HSE predicts that Mg_i in monoclinic hafnium oxide (net charge +2 e) has an on-site spring constant k_min of magnesium in the most compliant direction of 6.0 eV/Å², a Mg self-force constant in the principal direction of intermediate stiffness of 19.7 eV/Å² and an on-site force constant of Mg along the stiffest direction of 28.9 eV/Å².